Computed values

Q: What does r²SCAN+rVV10 give for rearranged bare monoclinic HfO2(001) after adsorption of 8.5 HCl/nm² (1.05 nm² cell) (remark: a rebuilt layer, which a real surface needn't reach)?
A: The average Bader charge, before surface modification, on surface O atoms that receive 1 added H is -1.27 e, the average Bader charge on surface O atoms with 1 added H, after surface modification is -1.30 e, the mean d(O–Hf) of intact back bonds, pre-modification, surface O receiving 1 added H is 1.955 angstrom and the mean O–Hf back-bond length after modification, intact back bonds of surface O bonded to 1 added H is 2.054 angstrom.

Q: What does scalar-relativistic ωB97M-V give for an isolated pair of neutral Cl and Ru atoms (lowest electronic state found, head-on collision, by centre-of-mass energy) (remark: not checked against measurements)?
A: The r_min(E = 1 eV) is 1.680 angstrom, the r_min(E = 3 eV) is 1.615 angstrom, the r_min(E = 10 eV) is 1.468 angstrom, the r_min(E = 30 eV) is 1.262 angstrom, the r_min(E = 100 eV) is 1.012 angstrom and the r_min(E = 300 eV) is 0.793 angstrom.

Q: What does ωB97M-V//ωB97X-D3(BJ) give for the gas-phase dissociative ionization e⁻ + ZnHMe → ZnMe⁺ + H + 2 e⁻ (remark: not checked against measurements)?
A: The thermochemical threshold Eth(0 K) is 10.66 eV.

Task: estimate the PBEsol ΔSCF on r²SCAN+rVV10 geometries result for an O atom (in O2; bonded to O, and to Ge of the surface) of reacted O3 (split into O (on Si) and O2 (on Ge and Si)) on Si0.5Ge0.5(100)(2×1) surface with one hydrogen atom bonded to each end of every dimer (coverage 0.82 per nm²) (remark: not checked against measurements; one random arrangement of the alloy; other products may be lower; less sure, as electrons probably drifted into a level that the hole pulls down).
Answer: O 1s BE shift (reference: O attached to O in O3 vapor) -5.01 eV

Task: estimate the transition-state theory with Eckart tunneling on ωB97M-V//ωB97X-D3(BJ) result for the gas-phase oxygen transfer RhCp + N2O → RhOCp + N2 (remark: this method missed its lab check on rates; needs a change of spin, so may be far slower; overstated, as the saddle lies below the reactants).
Answer: log10 of the HPL rate coefficient (cm³ molecule⁻¹ s⁻¹) on the triplet PES at 100 °C -9.7, log10 of the HPL rate coefficient (cm³ molecule⁻¹ s⁻¹) on the triplet PES at 200 °C -10.2, log10 of the HPL rate coefficient (cm³ molecule⁻¹ s⁻¹) on the triplet PES at 300 °C -10.6 and log10 of the HPL rate coefficient (cm³ molecule⁻¹ s⁻¹) on the triplet PES at 400 °C -10.8

Task: estimate the r²SCAN+rVV10 result for the reaction Ta(NMe2)5 → C10H29N5Ta* + H* (by C-H scission; Ta(NMe2)5 = pentakis(dimethylamido)tantalum) at a full inhibitor layer of acetylacetone (enol) (bound by Hacac → C5H7O2* + ½ H2; 2.7 per nm²) on bare Cu(111) (1.48 nm² cell) (remark: an unconfirmed saddle; the inhibitors move aside, over an unknown barrier).
Answer: Bader partial charge on the reacting C atom in the transition-state structure 0.58 e and Bader partial charge on the reacting H atom in the transition-state structure -0.25 e

Task: estimate the r²SCAN + Boltzmann transport with a constant mean free path result for LaCoSi3 [I4mm, #107] (r2SCAN structure) (remark: not checked against measurements).
Answer: transverse orbital magnetoresistance Δρ/ρ at Bλ = 100 T nm (averaged over three axes) 0.78 %, transverse orbital magnetoresistance Δρ/ρ at Bλ = 1000 T nm (averaged over three axes) 31 %, longitudinal orbital magnetoresistance Δρ/ρ at Bℓ = 100 T nm, averaged over three axes 0.35 % and longitudinal orbital magnetoresistance Δρ/ρ at Bℓ = 1000 T nm, averaged over three axes 12 %

Q: What does optB88-vdW//rev-vdW-DF2 give for surface-mediated loss of the CH3CH(CH2)NC(CH3)NCH(CH3)CH3 ligand, Co(CH3CH(CH2)NC(CH3)NCH(CH3)CH3)* → Co* + CH3CH(CH2)NC(CH3)NCH(CH3)CH3*, on Al/Co-terminated CoAl(110) (remark: the same calculation in rev-vdW-DF2 missed its lab check; the program warned about an electronic state; the barrier may be far too high, as the path may not begin at the reactant's lowest pose; DFT didn't follow the whole path)?
A: The activation energy (Ea) relative to the adsorbed reactant state is 0.90 eV.

Q: What does optB88-vdW//rev-vdW-DF2 give for the reaction cyclo[CH2CH2CH2CH2CH2CH2]* → cyclo[CH2CH2CH2CH2CH2CH]* + H* on Ru(10-15) (remark: the same calculation in rev-vdW-DF2 missed its lab check)?
A: The activation energy (Ea) relative to the adsorbed reactant state is 0.47 eV and the TS energy vs. gas-phase reactant is -0.42 eV.

Task: estimate the ωB97M-V//ωB97X-D3(BJ) result for H⁻ formation from gaseous FeH(CO)3 by electron-induced ion-pair dissociation, leaving Fe(CO)3⁺ (remark: not checked against measurements; far from the other functionals).
Answer: thermochemical threshold Eth(0 K) 8.52 eV

Task: estimate the r²SCAN result for an O atom (bonded to 3 In and 1 Zn; to 4 In without the defect; 3.00 Å from the defect) at an O vacancy (charge +2; the missing O was bonded to 2 In and 2 Zn; nearest metals In at 2.0 Å, Zn at 2.5 Å, In at 2.6 Å, Zn at 3.1 Å and Zn at 3.3 Å) in a-InGaZnO4 at a low density of 5.53 g/cm³ (remark: not checked against measurements; a learned potential made the glass; includes a lasting rearrangement of the glass; without the cell's charged background, about 0.2 eV higher per unit of positive charge; with the core hole its sign may differ).
Answer: initial-state O 1s core-level binding energy shift relative to the O average in the defect-free film 0.21 eV and O 1s BE shift (initial state only, same atom, defective minus pristine) 0.64 eV

Task: estimate the ωB97M-V/SMD//B3LYP-D4 result for the aqueous cleavage of the Al-N bond of Al(OH)2(H2O)-NHAl(OH)2(H2O) (a cluster model of AlN) by H2O2 (keeping its O-O bond) (3 further explicit waters, etchant at 1 mol/L, a path on which the metal first binds the new group) (remark: this method missed its lab check; includes the metal's uptake of water; the metal may hold too few waters; forms with a further bridge, which can be much lower, were left out).
Answer: G_rel of the product complex (25 °C, reference: infinitely separated reactants) -24.0 kJ/mol

Task: estimate the r²SCAN result for Cr on Al's site in α-Al2O3 [R-3c] (in its lowest form at each charge) (remark: the supercell may bias an open shell's anisotropy; not checked against measurements).
Answer: lowest principal value of the elastic dipole tensor for q = -1, EF = E_VBM (positive = expansive) 4.9 eV, middle eigenvalue of the elastic dipole tensor, charge state -1, EF at the valence band maximum (positive for lattice expansion) 14.3 eV and elastic dipole tensor, max. principal value (q = -1, EF at VBM, > 0 for expansion) 17.9 eV

Q: What does GGA-PBEsol give for the band of the Si-H stretch of SiH bonded to three Si (one mode per cell) at the reacting site before the step N-H* + SiMe3(NMe2) → N-SiMe3* + HNMe2 on Si(100)-(2×1) with coadsorbed NH2 and H (one pair per dimer, all NH2 along one edge of the dimer row) (1.2 nm² cell)?
A: The average bond length for the stretching mode is 1.512 angstrom.

Q: What does LDA give for Cr-substituted polar orthorhombic Hf0.5Zr0.5O2 with Cr on 6.25% of cation sites and 1.56% of the O sites vacant to compensate it (stress-free, one quasi-random Hf15Zr15Cr2O63 cell) (remark: not checked against measurements)?
A: The BH is 221 GPa and the shear modulus (Voigt–Reuss–Hill average) is 105 GPa.

Task: estimate the DD-r²SCAN result for Be_Si in 4H-silicon carbide [P6_3mc, #186] (on the hexagonal site of Si, net spin 2 μB at charge 0 and 1 μB at charge -1) (remark: the spin is unsure).
Answer: (0/-) CTL above the VBM 0.49 eV and (0/-) CTL below the CBM 3.01 eV
Experiment gives SiC (6H, P63mc) a defect level above the valence band of 0.6 eV (for Be, acceptor, deep Be centres with adjacent C vacancy) and a defect level above the valence band of 0.6 eV (for Be, acceptor).

Task: estimate the ωB97M-V/SMD//B3LYP-D4 result for the reaction H2O2 + GaCl2(SbH2)(H2O) → H2O + GaCl2(OSbH2)(H2O) in aqueous solution (undissociated molecules at 1 mol/L in pure water, no explicit solvent) (remark: checked against only a few measurements).
Answer: reaction free energy at 25 °C -343.7 kJ/mol and Eel(products) − Eel(reactants) -354.0 kJ/mol

Task: estimate the binary-encounter-Bethe (BEB) theory on Hartree-Fock orbitals with an ωB97M-V threshold result for gaseous ClO3 (name: chlorine trioxide) (remark: not checked against measurements).
Answer: ionization rate constant Kiz for Maxwellian electrons at Te = 2 eV 2.2e-17 m³/s, ionization rate constant Kiz for Maxwellian electrons at Te = 3 eV 3.1e-16 m³/s, ionization rate constant Kiz for Maxwellian electrons at Te = 5 eV 3.2e-15 m³/s and ionization rate constant Kiz for Maxwellian electrons at Te = 10 eV 2.5e-14 m³/s

Task: estimate the LAK on r²SCAN geometries result for an O atom (bonded to 2 In and 1 Ga; to 2 In and 2 Ga without the defect; 3.87 Å from the defect) at interstitial H (charge +1; as a hydroxyl; nearest metals Zn at 2.4 Å, Ga at 2.5 Å, In at 2.6 Å, In at 2.7 Å and In at 2.7 Å) in amorphous In-Ga-Zn oxide (In:Ga:Zn = 2:1:1) (remark: such values missed their lab check; a learned potential made the glass; the sign means little, as η is near 1).
Answer: ¹⁷O QCC (C_Q) -3.88 MHz

Task: estimate the ωB97M-V result for the gas-phase reaction cyclo[CH2CH2CH2CH2CH2CH2] → cyclo[CH2CH2CH2CH2CHCH] + H2 (remark: this method missed its lab check on main-group barriers).
Answer: single-step activation enthalpy at 298 K 499.3 kJ/mol and ΔS‡ at 298 K and 1 bar for one step 22 J/(mol K)

Task: estimate the HSE06 (relaxed in HSE06) + transition-state theory with r²SCAN prefactors result for V_O in a-In-Ga-Zn-O (In:Ga:Zn = 2:1:2) (161-atom sample no. 2) (remark: a learned potential made the glass; not checked against measurements).
Answer: defect diffusivity at 100 °C in charge state +2, as log10(D in cm²/s) -19.6, defect diffusivity at 200 °C in charge state +2, as log10(D in cm²/s) -15.7, defect diffusivity at 300 °C in charge state +2, as log10(D in cm²/s) -13.2 and defect diffusivity at 400 °C in charge state +2, as log10(D in cm²/s) -11.4

Task: estimate the HSE06 result for wurtzite Ga0.75Sc0.25N with B on 16.7% of the cation sites (stress-free, one quasi-random Ga28Sc12B8N48 cell) (remark: not checked against measurements).
Answer: clamped static relative permittivity perpendicular to the c axis 11.11 and ε∥(0) for E ∥ c at fixed strain 14.03

Q: What does ωB97X-D3(BJ) give for gaseous IrH(acac)Cl(CO)2 (acac: acetylacetonate)?
A: The magnitude of the dipole moment is 3.90 D.

Task: estimate the rev-vdW-DF2 result for a vacant Se site in a free-standing single puckered layer of GeSe (remark: an unsure charge correction; such values missed their lab check).
Answer: (-/2-) CTL above the VBM 1.13 eV, (-/2-) CTL below the CBM 0.05 eV and vacuum-aligned ε(-1/-2) -3.58 eV